Calculated properties

WMo₂Se₄S₂ (space group P3m1); r2SCAN+D4, averaged at 300 K; ⟨mh*⟩: 1.26 mₑ
LiZnSb (space group F-43m); r2SCAN, averaged at 300 K; ⟨mh*⟩: 0.26 mₑ
NaSnN (space group P6₃mc); r2SCAN+rVV10, averaged at 300 K; ⟨mh*⟩: 1.12 mₑ
GaAlSe₃ (space group Cc); r2SCAN+rVV10, averaged at 300 K; ⟨mh*⟩: 1.17 mₑ
corundum-type Cr₂O₃; r2SCAN+U, averaged at 300 K; ⟨mh*⟩: 5.35 mₑ
NaZnAs (space group Pca21); r2SCAN, averaged at 300 K; ⟨mh*⟩: 0.53 mₑ
KBaP (space group F4̄3m); r2SCAN+rVV10, averaged at 300 K; ⟨mh*⟩: 1.71 mₑ
Ca₃SnS₄ (space group Pmmm); a calculation of effective masses (r2SCAN on HSE06's structure, without spin-orbit coupling); ⟨mh*⟩: 0.29 mₑ; electron DOS mass: 0.837 mₑ; minimum directional electron effective mass: 0.441 mₑ; heaviest principal electron mass: 0.479 mₑ; vertical energy gap from the conduction band edge to the next band up: 1.36 eV; valence-band DOS effective mass: 0.418 mₑ